{"compound": "Mg2GeS4", "space_group": "I-42m, #121", "method": "HSE06", "remark": "doubtful", "orientationally averaged effective hole mass (harmonic average) [m0]": 1.581}
{"compound": "LiTlI2", "space_group": "Cmcm, #63", "method": "PBEsol", "orientationally averaged effective hole mass (harmonic average) [m0]": 0.475}